First-principles data

[HSE06@PBE] orthorhombic CaCl2 in Pnnm: computed max. energy gap near E_F = 7.144 eV, computed gap between the highest occupied and lowest unoccupied levels = 7.144 eV [observed: band gap 10.5 eV (single crystal, XPS and quantum yield)]
[DFT-LDA] In3GaSb4 in Cm, (010) surface, 9.3 Å film: conduction band minimum below the vacuum level = 4.14 eV
[HSE06+D4] Cu2InAlO4 in P-3m1, (10-10) surface, 13.5 Å film: computed E_g = 1.54 eV
[optB88-vdW] TiGa3O6 in R3 (remark: doubtful: it includes the strain energy of another functional's geometry): formation energy = -2.37 eV per atom
[PBE+D3(BJ)] Cu1 O2 Sn1, atomically thin sheet: net magnetic moment μ = 0.25 μB/atom
[DFT (PBE)] infinite-layer SrFeO2 in #123, phosphorus replacing oxygen (P_O), with 12.5% phosphorus: lattice parameter c = 3.663 Å, doped-site bond distance d_avg, averaged over the 2 nearest neighbours = 2.154 Å, volume change per atom = 10.01 %
[DFT (PBE)] (0001) α-Gd surface, film thickness 8.7 Å: highest spin moment of any atom = 7.046 Bohr magnetons
[DFT (PBEsol)] delafossite PdCoO2 in #166 (remark: doubtful): electronic density of states near the Fermi level (within about 0.2 eV) = 0.266 states/eV per atom